Relaxed structures from a DFT study of Ta(NtBu)(NEt2)3 adsorbed on Si0.5Ge0.5(100)-(2×1), with one Cl on each dimer atom

They can include metastable forms and reference structures, such as a clean host or a free molecule. Learned potentials proposed many of the starting structures, and made any amorphous part.

A slab (C16Cl16Ge56H71N4Si56Ta), relaxed in r2SCAN+rVV10 with the first 64 atoms held:
220
Lattice="15.6507 0 0 0 15.6507 0 0 0 35" pbc="T T F"
H 3.107 1.948 5.04
H 12.512 1.946 5.008
H 0.803 1.963 5.042
H 4.72 1.97 5.039
H 7.02 1.961 5.039
H 8.599 1.957 5.013
H 10.968 1.97 5.013
H 14.876 1.956 5.012
H 0.782 5.863 5
H 3.145 5.868 5.019
H 4.719 5.871 5.035
H 7.013 5.864 5.027
H 8.603 5.864 5.006
H 10.963 5.868 5.009
H 12.541 5.868 5.04
H 14.838 5.865 5.027
H 0.774 9.782 5.013
H 3.142 9.795 5.013
H 4.686 9.771 5.008
H 7.051 9.782 5.012
H 8.629 9.788 5.042
H 10.932 9.774 5.04
H 12.545 9.795 5.039
H 14.845 9.786 5.039
H 0.778 13.689 5.006
H 3.138 13.694 5.009
H 4.716 13.693 5.04
H 7.013 13.69 5.027
H 8.608 13.689 5
H 10.97 13.694 5.019
H 12.544 13.696 5.035
H 14.838 13.69 5.027
Si 1.956 1.956 5.954
Si 5.869 1.956 5.954
Ge 9.782 1.956 5.954
Ge 13.694 1.956 5.954
Ge 1.956 5.869 5.954
Si 5.869 5.869 5.954
Ge 9.782 5.869 5.954
Si 13.694 5.869 5.954
Ge 1.956 9.782 5.954
Ge 5.869 9.782 5.954
Si 9.782 9.782 5.954
Si 13.694 9.782 5.954
Ge 1.956 13.694 5.954
Si 5.869 13.694 5.954
Ge 9.782 13.694 5.954
Si 13.694 13.694 5.954
Ge 1.956 0 7.337
Si 5.869 0 7.337
Si 9.782 0 7.337
Si 13.694 0 7.337
Si 1.956 3.913 7.337
Ge 5.869 3.913 7.337
Ge 9.782 3.913 7.337
Ge 13.694 3.913 7.337
Si 1.956 7.825 7.337
Si 5.869 7.825 7.337
Ge 9.782 7.825 7.337
Si 13.694 7.825 7.337
Ge 1.956 11.738 7.337
Ge 5.869 11.738 7.337
Si 9.782 11.738 7.337
Ge 13.694 11.738 7.337
Ge 7.823 0.002 8.717
Ge 0.023 3.917 8.737
Si 11.743 3.935 8.71
Si 3.893 3.96 8.7
Ge -0.001 7.828 8.717
Si 3.915 7.769 8.67
Si 11.767 7.796 8.681
Ge 7.848 11.743 8.736
Si 3.917 11.759 8.713
Si 11.719 11.787 8.697
Si 3.941 15.62 8.683
Si 11.741 15.594 8.668
Ge 7.82 3.951 8.78
Ge 7.793 7.796 8.757
Ge 15.645 11.776 8.781
Ge 15.619 15.62 8.757
Ge 11.764 1.931 9.987
Ge 3.943 1.953 9.991
Ge 3.939 9.754 9.993
Ge 11.77 9.78 9.986
Si 7.798 1.96 10.06
Si 15.628 1.954 10.059
Si 3.942 5.874 10.124
Si 7.799 9.781 10.059
Si 15.627 9.786 10.063
Si 11.767 13.7 10.122
Si 7.79 5.88 10.216
Ge 11.761 5.874 10.155
Ge 15.637 5.875 10.21
Ge 3.934 13.699 10.16
Ge 7.809 13.7 10.21
Si 15.618 13.705 10.218
Ge 1.95 1.933 11.371
Si 5.878 1.936 11.38
Ge 9.771 1.952 11.365
Si 13.702 1.962 11.374
Ge 1.946 9.779 11.374
Si 5.877 9.787 11.381
Ge 9.776 9.761 11.36
Si 13.704 9.76 11.376
Ge 2.012 5.872 11.594
Si 5.846 5.894 11.569
Ge 9.761 5.903 11.61
Si 13.686 5.871 11.63
Ge 1.935 13.725 11.62
Si 5.861 13.692 11.635
Ge 9.836 13.699 11.59
Si 13.672 13.72 11.566
Si 13.721 0.097 12.828
Si 13.671 3.82 12.838
Si 5.901 7.919 12.833
Si 1.932 0.104 12.902
Si 5.881 0.087 12.855
Ge 9.767 0.086 12.935
Ge 1.986 3.818 12.927
Ge 5.835 3.836 12.866
Ge 9.813 3.832 12.917
Ge 1.94 7.909 12.939
Si 9.76 7.933 12.887
Si 13.703 7.914 12.855
Si 5.841 11.642 12.851
Ge 9.808 11.644 12.915
Ge 1.994 11.655 12.937
Ge 13.663 11.661 12.856
Ge 3.918 0.734 14.098
Si 7.78 0.671 14.131
Si 15.634 0.666 14.085
Ge 11.794 0.772 14.111
Ge 7.813 3.14 14.137
Ge 15.604 3.138 14.099
Si 11.789 3.23 14.104
Si 7.822 8.483 14.086
Si 15.6 8.492 14.132
Ge 3.971 8.588 14.111
Ge 11.737 8.567 14.094
Si 3.967 11.048 14.137
Ge 7.782 10.953 14.092
Si 11.75 11.03 14.139
Ge 15.634 10.961 14.139
Si 3.926 3.195 14.158
Cl 11.812 3.951 16.018
Cl 7.872 7.773 16.005
Cl 11.783 11.77 16.047
Cl 7.755 15.605 16.049
Cl 15.61 15.589 16
Cl 15.571 3.846 16.144
Cl 3.963 3.885 16.083
Cl 4.022 7.828 16.132
Cl 11.717 7.801 16.118
Cl 15.548 7.781 16.053
Cl 7.75 11.641 16.143
Cl 3.991 11.734 16.064
Cl 3.931 15.606 16.116
Cl 11.822 0.056 16.153
Cl 7.802 3.856 16.178
Cl 15.597 11.654 16.187
H 10.485 9.976 17.852
H 6.254 6.469 17.951
H 10.156 4.796 18.102
H 6.351 9.04 18.069
H 12.406 6.195 18.333
H 9.423 12.16 18.406
H 8.869 9.776 18.499
H 12.669 10.136 18.519
H 12.427 4.46 18.672
H 4.725 6.503 18.848
C 9.882 10.084 18.764
H 8.611 5.093 18.875
C 5.813 6.474 18.95
H 12.874 8.422 18.873
H 9.192 2.702 19.024
H 4.837 9.071 18.987
C 9.645 4.809 19.075
C 12.566 5.448 19.113
C 5.923 8.986 19.071
C 9.875 11.549 19.188
C 12.81 9.413 19.325
H 13.603 5.514 19.448
H 10.883 11.934 19.358
H 6.088 5.542 19.451
H 6.294 9.837 19.648
C 9.689 3.415 19.686
H 10.713 3.064 19.835
C 6.32 7.674 19.761
N 10.353 9.165 19.797
H 13.765 9.636 19.807
N 10.213 5.847 19.925
N 7.75 7.602 19.868
H 9.3 11.685 20.107
C 11.618 5.667 20.285
C 11.673 9.475 20.339
Ta 9.412 7.56 20.521
H 9.181 3.402 20.653
H 11.941 6.559 20.842
H 11.663 10.467 20.814
H 11.726 4.833 20.993
H 4.602 7.641 21.105
C 5.693 7.629 21.163
H 11.88 8.774 21.158
H 6.008 6.723 21.684
H 6.018 8.491 21.748
H 8.033 9.829 21.738
N 9.426 7.587 22.539
H 9.563 10.339 22.456
H 8.141 5.133 22.712
H 10.532 5.821 22.718
C 8.584 9.913 22.68
C 9.798 6.392 23.292
H 8.039 10.607 23.322
C 8.721 8.562 23.36
C 8.626 5.474 23.63
H 7.721 8.197 23.636
H 8.969 4.598 24.185
H 7.878 5.982 24.24
H 10.303 6.701 24.22
H 9.273 8.69 24.304

A slab (C16Cl16Ge56H71N4Si56Ta), relaxed in r2SCAN+rVV10 with the first 64 atoms held:
220
Lattice="15.6507 0 0 0 15.6507 0 0 0 35" pbc="T T F"
H 3.107 1.948 5.04
H 12.512 1.946 5.008
H 0.803 1.963 5.042
H 4.72 1.97 5.039
H 7.02 1.961 5.039
H 8.599 1.957 5.013
H 10.968 1.97 5.013
H 14.876 1.956 5.012
H 0.782 5.863 5
H 3.145 5.868 5.019
H 4.719 5.871 5.035
H 7.013 5.864 5.027
H 8.603 5.864 5.006
H 10.963 5.868 5.009
H 12.541 5.868 5.04
H 14.838 5.865 5.027
H 0.774 9.782 5.013
H 3.142 9.795 5.013
H 4.686 9.771 5.008
H 7.051 9.782 5.012
H 8.629 9.788 5.042
H 10.932 9.774 5.04
H 12.545 9.795 5.039
H 14.845 9.786 5.039
H 0.778 13.689 5.006
H 3.138 13.694 5.009
H 4.716 13.693 5.04
H 7.013 13.69 5.027
H 8.608 13.689 5
H 10.97 13.694 5.019
H 12.544 13.696 5.035
H 14.838 13.69 5.027
Si 1.956 1.956 5.954
Si 5.869 1.956 5.954
Ge 9.782 1.956 5.954
Ge 13.694 1.956 5.954
Ge 1.956 5.869 5.954
Si 5.869 5.869 5.954
Ge 9.782 5.869 5.954
Si 13.694 5.869 5.954
Ge 1.956 9.782 5.954
Ge 5.869 9.782 5.954
Si 9.782 9.782 5.954
Si 13.694 9.782 5.954
Ge 1.956 13.694 5.954
Si 5.869 13.694 5.954
Ge 9.782 13.694 5.954
Si 13.694 13.694 5.954
Ge 1.956 0 7.337
Si 5.869 0 7.337
Si 9.782 0 7.337
Si 13.694 0 7.337
Si 1.956 3.913 7.337
Ge 5.869 3.913 7.337
Ge 9.782 3.913 7.337
Ge 13.694 3.913 7.337
Si 1.956 7.825 7.337
Si 5.869 7.825 7.337
Ge 9.782 7.825 7.337
Si 13.694 7.825 7.337
Ge 1.956 11.738 7.337
Ge 5.869 11.738 7.337
Si 9.782 11.738 7.337
Ge 13.694 11.738 7.337
Ge 7.824 0.004 8.718
Ge 0.023 3.916 8.736
Si 11.743 3.936 8.71
Si 3.893 3.959 8.698
Si 3.916 7.769 8.669
Si 11.766 7.795 8.684
Ge 15.648 7.828 8.717
Ge 7.849 11.743 8.735
Si 3.917 11.761 8.71
Si 11.719 11.785 8.698
Si 3.942 15.621 8.682
Si 11.74 15.596 8.671
Ge 7.82 3.952 8.78
Ge 7.793 7.795 8.758
Ge 15.645 11.777 8.78
Ge 15.618 15.62 8.756
Ge 11.764 1.935 9.99
Ge 3.944 1.953 9.989
Ge 3.938 9.758 9.987
Ge 11.768 9.779 9.989
Si 7.802 1.962 10.062
Si 15.625 1.954 10.059
Si 3.943 5.873 10.121
Si 7.799 9.782 10.059
Si 15.625 9.787 10.061
Si 11.768 13.699 10.122
Si 7.791 5.879 10.218
Ge 11.759 5.872 10.159
Ge 15.636 5.875 10.209
Ge 3.935 13.699 10.158
Ge 7.811 13.7 10.209
Si 15.616 13.705 10.217
Ge 1.949 1.929 11.365
Si 5.88 1.937 11.377
Ge 9.773 1.963 11.371
Si 13.701 1.964 11.379
Ge 1.947 9.78 11.367
Si 5.874 9.792 11.377
Ge 9.774 9.76 11.366
Si 13.703 9.763 11.377
Ge 2.012 5.874 11.588
Si 5.845 5.891 11.568
Ge 9.758 5.896 11.618
Si 13.687 5.867 11.631
Ge 1.934 13.727 11.615
Si 5.862 13.693 11.632
Ge 9.838 13.695 11.59
Si 13.671 13.719 11.569
Si 5.881 0.087 12.85
Si 13.722 0.096 12.83
Si 13.67 3.82 12.849
Si 5.892 7.922 12.822
Si 13.708 7.912 12.849
Si 5.844 11.646 12.85
Si 1.933 0.103 12.9
Ge 9.771 0.087 12.924
Ge 1.983 3.817 12.912
Ge 5.841 3.834 12.867
Ge 9.811 3.832 12.945
Ge 1.944 7.912 12.933
Si 9.757 7.928 12.892
Ge 9.809 11.642 12.924
Ge 1.992 11.657 12.926
Ge 13.66 11.661 12.866
Ge 3.919 0.736 14.093
Si 7.784 0.654 14.122
Si 15.636 0.666 14.085
Ge 11.794 0.766 14.113
Ge 15.611 3.138 14.098
Si 3.921 3.195 14.138
Si 11.793 3.225 14.126
Si 7.808 8.483 14.074
Si 15.605 8.492 14.127
Ge 3.97 8.602 14.11
Ge 11.742 8.556 14.086
Ge 7.781 10.954 14.101
Ge 15.638 10.961 14.135
Si 3.964 11.061 14.127
Ge 7.805 3.127 14.161
Si 11.749 11.015 14.151
Cl 7.776 7.743 15.984
Cl 15.574 7.771 16.043
Cl 3.984 11.767 16.047
Cl 7.78 15.53 16.013
Cl 15.614 15.594 16.002
Cl 15.605 3.844 16.143
Cl 3.937 3.895 16.059
Cl 11.829 3.909 16.056
Cl 11.741 7.767 16.101
Cl 3.994 7.867 16.144
Cl 11.772 11.692 16.081
Cl 3.937 15.643 16.123
Cl 11.819 0.037 16.15
Cl 7.746 3.808 16.214
Cl 7.76 11.627 16.157
Cl 15.617 11.664 16.18
H 5.602 6.36 17.924
H 6.31 1.452 18.023
H 9.216 6.101 18.044
H 10.882 5.534 18.193
H 9.886 3.444 18.253
H 3.187 5.81 18.306
H 5.372 4.697 18.423
H 6.148 8.406 18.615
H 4.193 2.61 18.73
C 10.1 6.111 18.686
H 5.724 15.587 18.733
C 5.299 5.728 18.772
H 10.454 7.139 18.777
C 6.279 0.856 18.936
H 7.812 7.983 19.029
C 3.852 6.035 19.143
H 7.304 0.592 19.208
C 9.785 3.187 19.316
H 11.595 2.016 19.35
H 9.148 2.302 19.359
H 3.707 7.087 19.399
C 6.844 8.269 19.445
H 3.597 1.12 19.478
C 4.189 2.023 19.651
H 11.853 3.703 19.78
C 11.161 2.864 19.884
N 6.241 5.87 19.876
H 6.955 9.234 19.944
N 9.086 4.247 20.029
H 3.545 5.429 19.999
C 5.624 1.665 20.059
C 9.766 5.539 20.058
N 6.382 2.863 20.269
H 3.703 2.612 20.432
C 6.346 7.216 20.431
H 9.113 6.257 20.581
Ta 7.233 4.357 20.731
H 10.678 5.485 20.671
H 5.379 7.537 20.846
H 11.094 2.609 20.944
H 5.052 15.556 21.211
H 7.027 7.177 21.29
C 5.602 0.839 21.352
H 6.621 0.603 21.662
H 4.683 3.916 22.134
H 5.124 1.406 22.153
N 7.271 4.591 22.728
H 9.226 5.333 22.699
H 4.7 5.536 22.841
C 4.825 4.474 23.063
H 9.39 2.902 23.246
C 8.53 4.875 23.409
C 6.203 4.206 23.644
H 4.045 4.167 23.762
H 6.28 3.145 23.924
C 9.195 3.647 24.021
H 8.351 5.626 24.194
H 10.143 3.914 24.492
H 6.319 4.781 24.575
H 8.561 3.188 24.781

A slab (C16Cl16Ge56H71N4Si56Ta), relaxed in r2SCAN+rVV10 with the first 64 atoms held:
220
Lattice="15.6507 0 0 0 15.6507 0 0 0 35" pbc="T T F"
H 3.107 1.948 5.04
H 12.512 1.946 5.008
H 0.803 1.963 5.042
H 4.72 1.97 5.039
H 7.02 1.961 5.039
H 8.599 1.957 5.013
H 10.968 1.97 5.013
H 14.876 1.956 5.012
H 0.782 5.863 5
H 3.145 5.868 5.019
H 4.719 5.871 5.035
H 7.013 5.864 5.027
H 8.603 5.864 5.006
H 10.963 5.868 5.009
H 12.541 5.868 5.04
H 14.838 5.865 5.027
H 0.774 9.782 5.013
H 3.142 9.795 5.013
H 4.686 9.771 5.008
H 7.051 9.782 5.012
H 8.629 9.788 5.042
H 10.932 9.774 5.04
H 12.545 9.795 5.039
H 14.845 9.786 5.039
H 0.778 13.689 5.006
H 3.138 13.694 5.009
H 4.716 13.693 5.04
H 7.013 13.69 5.027
H 8.608 13.689 5
H 10.97 13.694 5.019
H 12.544 13.696 5.035
H 14.838 13.69 5.027
Si 1.956 1.956 5.954
Si 5.869 1.956 5.954
Ge 9.782 1.956 5.954
Ge 13.694 1.956 5.954
Ge 1.956 5.869 5.954
Si 5.869 5.869 5.954
Ge 9.782 5.869 5.954
Si 13.694 5.869 5.954
Ge 1.956 9.782 5.954
Ge 5.869 9.782 5.954
Si 9.782 9.782 5.954
Si 13.694 9.782 5.954
Ge 1.956 13.694 5.954
Si 5.869 13.694 5.954
Ge 9.782 13.694 5.954
Si 13.694 13.694 5.954
Ge 1.956 0 7.337
Si 5.869 0 7.337
Si 9.782 0 7.337
Si 13.694 0 7.337
Si 1.956 3.913 7.337
Ge 5.869 3.913 7.337
Ge 9.782 3.913 7.337
Ge 13.694 3.913 7.337
Si 1.956 7.825 7.337
Si 5.869 7.825 7.337
Ge 9.782 7.825 7.337
Si 13.694 7.825 7.337
Ge 1.956 11.738 7.337
Ge 5.869 11.738 7.337
Si 9.782 11.738 7.337
Ge 13.694 11.738 7.337
Ge 7.823 0.003 8.718
Ge 0.024 3.918 8.735
Si 11.743 3.936 8.71
Si 3.893 3.96 8.699
Si 3.915 7.769 8.669
Si 11.766 7.795 8.683
Ge 15.648 7.829 8.718
Ge 7.849 11.742 8.736
Si 3.917 11.762 8.71
Si 11.719 11.784 8.698
Si 3.942 15.623 8.683
Si 11.741 15.594 8.668
Ge 7.82 3.952 8.78
Ge 7.793 7.795 8.758
Ge 15.645 11.775 8.781
Ge 15.618 15.619 8.756
Ge 11.766 1.932 9.986
Ge 3.947 1.955 9.992
Ge 3.936 9.758 9.986
Ge 11.767 9.778 9.989
Si 7.801 1.962 10.062
Si 15.628 1.954 10.055
Si 3.943 5.873 10.123
Si 7.799 9.781 10.061
Si 15.624 9.786 10.064
Si 11.768 13.698 10.121
Si 7.791 5.879 10.218
Ge 11.759 5.873 10.159
Ge 15.636 5.875 10.209
Ge 3.934 13.7 10.158
Ge 7.811 13.699 10.21
Si 15.617 13.703 10.217
Ge 1.95 1.93 11.364
Si 5.883 1.941 11.384
Ge 9.775 1.955 11.365
Si 13.704 1.964 11.372
Ge 1.947 9.778 11.37
Si 5.871 9.794 11.375
Ge 9.775 9.756 11.368
Si 13.701 9.761 11.379
Ge 2.012 5.873 11.59
Si 5.846 5.892 11.569
Ge 9.759 5.899 11.618
Si 13.686 5.867 11.631
Ge 1.935 13.725 11.616
Si 5.86 13.694 11.633
Ge 9.839 13.694 11.589
Si 13.671 13.716 11.567
Si 13.723 0.097 12.819
Si 13.67 3.817 12.844
Si 5.89 7.925 12.819
Si 5.84 11.647 12.849
Si 1.932 0.103 12.897
Si 5.883 0.088 12.854
Ge 9.77 0.085 12.926
Ge 1.983 3.816 12.914
Ge 5.843 3.839 12.878
Ge 9.817 3.827 12.929
Ge 1.943 7.91 12.937
Si 9.754 7.927 12.899
Si 13.705 7.91 12.851
Ge 9.812 11.641 12.921
Ge 1.992 11.655 12.93
Ge 13.658 11.66 12.869
Ge 3.917 0.735 14.091
Si 7.785 0.663 14.126
Si 15.634 0.665 14.081
Ge 11.798 0.761 14.105
Ge 15.607 3.136 14.095
Si 3.92 3.197 14.145
Si 11.793 3.226 14.124
Si 7.801 8.494 14.074
Si 15.602 8.49 14.129
Ge 3.97 8.592 14.117
Ge 11.741 8.551 14.095
Ge 7.781 10.964 14.094
Ge 15.636 10.96 14.137
Si 3.964 11.054 14.133
Ge 7.821 3.132 14.156
Si 11.747 11.011 14.156
Cl 11.825 3.956 16.033
Cl 7.756 7.773 15.986
Cl 15.568 7.77 16.044
Cl 7.78 15.579 16.037
Cl 15.612 15.595 15.999
Cl 15.588 3.833 16.143
Cl 3.926 3.908 16.065
Cl 4.003 7.839 16.145
Cl 11.75 7.767 16.111
Cl 7.768 11.663 16.142
Cl 11.766 11.685 16.086
Cl 3.985 11.76 16.053
Cl 3.931 15.608 16.11
Cl 11.852 15.614 16.116
Cl 7.847 3.799 16.213
Cl 15.614 11.663 16.181
H 9.323 6.388 17.927
H 10.152 1.457 17.977
H 6.465 1.63 18.139
H 5.795 4.303 18.222
H 4.8 2.207 18.268
H 12.553 2.043 18.382
H 10.358 3.134 18.434
H 11.457 5.274 18.625
H 9.884 7.924 18.615
H 9.571 15.094 18.677
C 5.585 1.655 18.786
C 10.435 2.114 18.812
C 9.348 6.997 18.833
H 5.228 0.633 18.928
H 8.321 7.246 19.11
H 7.906 15.515 19.089
C 11.879 1.832 19.214
C 5.898 4.607 19.273
H 6.529 5.497 19.276
H 4.086 5.777 19.27
H 12.037 6.782 19.353
H 12.031 0.788 19.498
C 11.462 5.871 19.539
C 8.875 15.235 19.507
H 3.831 4.103 19.755
C 4.521 4.946 19.83
N 9.477 1.989 19.905
N 6.604 3.584 20.03
C 10.025 6.209 19.958
H 8.769 14.275 20.016
C 5.928 2.292 20.125
H 12.166 2.462 20.059
N 9.289 5.001 20.183
H 11.965 5.296 20.318
C 9.369 0.652 20.479
H 6.587 1.604 20.68
H 5.022 2.375 20.742
Ta 8.463 3.513 20.712
H 10.335 0.337 20.901
H 4.589 5.238 20.88
H 10.578 7.989 21.088
C 10.046 7.047 21.242
H 8.686 0.702 21.336
H 9.025 7.27 21.559
H 10.539 6.495 22.045
H 11.018 3.979 22.072
H 6.429 2.728 22.744
N 8.424 3.351 22.718
H 10.98 2.356 22.772
C 10.879 3.419 23
H 6.411 5.196 23.116
C 7.154 3.192 23.419
C 9.519 3.714 23.61
H 11.679 3.706 23.687
C 6.565 4.498 23.943
H 9.471 4.776 23.891
H 7.292 2.49 24.256
H 5.603 4.321 24.431
H 9.412 3.142 24.544
H 7.226 4.973 24.67

A slab (C16Cl16Ge56H71N4Si56Ta), relaxed in r2SCAN+rVV10 with the first 64 atoms held:
220
Lattice="15.6507 0 0 0 15.6507 0 0 0 35" pbc="T T F"
H 3.107 1.948 5.04
H 12.512 1.946 5.008
H 0.803 1.963 5.042
H 4.72 1.97 5.039
H 7.02 1.961 5.039
H 8.599 1.957 5.013
H 10.968 1.97 5.013
H 14.876 1.956 5.012
H 0.782 5.863 5
H 3.145 5.868 5.019
H 4.719 5.871 5.035
H 7.013 5.864 5.027
H 8.603 5.864 5.006
H 10.963 5.868 5.009
H 12.541 5.868 5.04
H 14.838 5.865 5.027
H 0.774 9.782 5.013
H 3.142 9.795 5.013
H 4.686 9.771 5.008
H 7.051 9.782 5.012
H 8.629 9.788 5.042
H 10.932 9.774 5.04
H 12.545 9.795 5.039
H 14.845 9.786 5.039
H 0.778 13.689 5.006
H 3.138 13.694 5.009
H 4.716 13.693 5.04
H 7.013 13.69 5.027
H 8.608 13.689 5
H 10.97 13.694 5.019
H 12.544 13.696 5.035
H 14.838 13.69 5.027
Si 1.956 1.956 5.954
Si 5.869 1.956 5.954
Ge 9.782 1.956 5.954
Ge 13.694 1.956 5.954
Ge 1.956 5.869 5.954
Si 5.869 5.869 5.954
Ge 9.782 5.869 5.954
Si 13.694 5.869 5.954
Ge 1.956 9.782 5.954
Ge 5.869 9.782 5.954
Si 9.782 9.782 5.954
Si 13.694 9.782 5.954
Ge 1.956 13.694 5.954
Si 5.869 13.694 5.954
Ge 9.782 13.694 5.954
Si 13.694 13.694 5.954
Ge 1.956 0 7.337
Si 5.869 0 7.337
Si 9.782 0 7.337
Si 13.694 0 7.337
Si 1.956 3.913 7.337
Ge 5.869 3.913 7.337
Ge 9.782 3.913 7.337
Ge 13.694 3.913 7.337
Si 1.956 7.825 7.337
Si 5.869 7.825 7.337
Ge 9.782 7.825 7.337
Si 13.694 7.825 7.337
Ge 1.956 11.738 7.337
Ge 5.869 11.738 7.337
Si 9.782 11.738 7.337
Ge 13.694 11.738 7.337
Ge 7.824 0.002 8.717
Ge 0.022 3.917 8.735
Si 11.742 3.934 8.711
Si 3.894 3.959 8.697
Si 3.915 7.769 8.669
Si 11.767 7.794 8.684
Ge 15.648 7.827 8.718
Ge 7.85 11.742 8.736
Si 3.917 11.759 8.71
Si 11.718 11.785 8.699
Si 3.942 15.619 8.681
Si 11.741 15.595 8.672
Ge 7.821 3.951 8.78
Ge 7.793 7.796 8.757
Ge 15.644 11.776 8.78
Ge 15.617 15.619 8.757
Ge 11.765 1.933 9.994
Ge 3.943 1.952 9.984
Ge 3.938 9.756 9.989
Ge 11.768 9.779 9.989
Si 7.801 1.961 10.06
Si 15.622 1.955 10.056
Si 3.942 5.872 10.121
Si 7.802 9.781 10.06
Si 15.626 9.786 10.062
Si 11.767 13.698 10.125
Si 7.79 5.879 10.216
Ge 11.761 5.872 10.159
Ge 15.637 5.874 10.209
Ge 3.934 13.696 10.156
Ge 7.814 13.699 10.21
Si 15.613 13.703 10.217
Ge 1.947 1.93 11.356
Si 5.878 1.939 11.373
Ge 9.77 1.95 11.371
Si 13.703 1.968 11.383
Ge 1.947 9.777 11.37
Si 5.876 9.792 11.377
Ge 9.776 9.755 11.37
Si 13.703 9.763 11.378
Ge 2.013 5.867 11.59
Si 5.844 5.891 11.567
Ge 9.758 5.901 11.614
Si 13.689 5.864 11.633
Ge 1.932 13.719 11.611
Si 5.862 13.691 11.629
Ge 9.838 13.698 11.597
Si 13.669 13.717 11.571
Si 5.883 0.088 12.842
Si 13.717 0.097 12.827
Si 5.898 7.922 12.822
Si 13.704 7.911 12.845
Si 5.844 11.646 12.85
Si 1.927 0.1 12.882
Ge 9.769 0.085 12.945
Ge 1.981 3.808 12.912
Ge 5.83 3.834 12.867
Ge 9.812 3.831 12.924
Si 13.678 3.821 12.86
Ge 1.945 7.905 12.932
Si 9.759 7.926 12.903
Ge 9.812 11.64 12.923
Ge 1.989 11.653 12.931
Ge 13.662 11.658 12.872
Ge 3.913 0.725 14.07
Si 7.773 0.669 14.129
Si 15.635 0.657 14.075
Ge 11.797 0.779 14.122
Ge 7.807 3.138 14.139
Ge 15.619 3.127 14.115
Si 3.915 3.187 14.147
Si 11.787 3.24 14.119
Si 7.809 8.487 14.085
Si 15.602 8.476 14.123
Ge 3.974 8.597 14.102
Ge 11.746 8.552 14.099
Ge 15.638 10.948 14.145
Ge 7.782 10.959 14.098
Si 3.964 11.055 14.127
Si 11.749 11.013 14.155
Cl 11.803 3.971 16.026
Cl 15.557 7.711 16.021
Cl 7.783 7.757 15.999
Cl 7.727 15.606 16.048
Cl 15.61 15.56 15.983
Cl 3.912 3.877 16.073
Cl 11.774 7.775 16.118
Cl 4.016 7.868 16.138
Cl 3.98 11.739 16.055
Cl 7.765 11.663 16.144
Cl 11.774 11.701 16.081
Cl 3.918 15.543 16.068
Cl 11.841 0.068 16.164
Cl 0.04 3.76 16.182
Cl 7.762 3.835 16.186
Cl 15.624 11.633 16.197
H 13.958 5.231 17.821
H 2.55 6.157 17.783
H 13.758 2.665 18.039
H 1.996 0.964 18.12
H 1.598 8.396 18.32
H 0.92 6.038 18.416
H 4.735 6.134 18.444
H 4.307 2.207 18.47
H 0.422 1.432 18.742
H 12.453 5.444 18.735
C 1.944 6.297 18.69
H 4.16 0.486 18.82
H 4.822 4.417 18.844
C 13.536 5.323 18.823
H 12.234 2.877 18.921
C 1.402 1.056 19.04
C 13.32 2.819 19.026
H 0.756 14.647 19.002
C 2.008 7.763 19.109
C 4.355 1.462 19.266
C 4.823 5.423 19.268
H 13.946 6.225 19.286
H 3.032 8.096 19.288
H 13.562 1.954 19.648
H 5.369 1.446 19.668
C 13.882 4.093 19.673
N 2.352 5.36 19.732
H 5.789 5.593 19.749
C 1.256 15.335 19.687
N 15.309 3.969 19.78
N 1.993 2.058 19.918
H 2.224 14.897 19.941
H 1.43 7.93 20.021
C 3.689 5.585 20.274
C 3.354 1.773 20.371
Ta 1.3 3.83 20.468
H 0.662 15.402 20.602
H 3.748 6.584 20.73
H 3.71 2.644 20.942
H 12.178 4.312 21.015
H 3.349 0.943 21.093
C 13.268 4.257 21.071
H 3.843 4.886 21.106
H 13.637 5.17 21.542
H 0.119 6.243 21.629
H 13.545 3.41 21.701
H 1.681 6.604 22.369
N 1.261 3.879 22.485
H 15.363 1.569 22.557
C 0.659 6.283 22.58
H 2.152 2.001 22.725
H 0.178 7.038 23.204
C 1.448 2.649 23.253
C 0.645 4.935 23.279
C 0.163 1.865 23.507
H 15.258 4.679 23.54
H 0.37 0.962 24.086
H 15.082 2.456 24.06
H 1.922 2.901 24.214
H 1.19 5.019 24.232

The free adsorbate (C16H39N4Ta), relaxed in r2SCAN+rVV10:
60
C16H39N4Ta
Ta 0.118 -0.045 0.085
C -3.347 -0.628 -1.931
C -2.882 0.446 -0.939
C -2.988 1.828 -1.594
C -3.767 0.401 0.314
N -1.519 0.193 -0.573
H -2.698 -0.635 -2.808
H -4.374 -0.441 -2.255
H -3.306 -1.614 -1.465
H -4.021 2.05 -1.872
H -2.371 1.868 -2.494
H -2.639 2.601 -0.907
H -3.463 1.175 1.02
H -3.667 -0.568 0.806
H -4.818 0.557 0.058
C 0.092 -4.272 -0.344
C -0.027 -2.939 -1.075
N 0.723 -1.86 -0.447
C 2.166 -2.07 -0.362
C 2.855 -2.252 -1.709
H -0.192 -4.161 0.704
H 1.107 -4.67 -0.38
H -0.566 -5.012 -0.804
H -1.071 -2.627 -1.102
H 0.285 -3.07 -2.121
H 2.393 -2.923 0.293
H 2.609 -1.197 0.14
H 2.543 -3.177 -2.196
H 3.938 -2.295 -1.58
H 2.615 -1.419 -2.372
C 3.792 1.536 -0.84
C 2.531 1.698 0.002
N 1.289 1.375 -0.696
C 0.973 2.244 -1.824
C 0.672 3.686 -1.431
H 4.68 1.713 -0.231
H 3.816 2.246 -1.669
H 3.852 0.53 -1.258
H 2.492 2.719 0.408
H 2.603 1.048 0.883
H 1.79 2.229 -2.558
H 0.101 1.819 -2.324
H 1.539 4.182 -0.99
H 0.375 4.264 -2.309
H -0.145 3.718 -0.707
C -0.851 2.362 2.223
C -0.705 1 2.881
N 0.121 0.096 2.091
C 0.758 -0.945 2.89
C -0.219 -1.965 3.468
H -1.485 3.016 2.824
H -1.306 2.267 1.234
H 0.125 2.837 2.1
H -1.703 0.576 3.064
H -0.237 1.127 3.868
H 1.491 -1.472 2.271
H 1.324 -0.475 3.709
H 0.312 -2.737 4.029
H -0.933 -1.491 4.143
H -0.779 -2.443 2.662
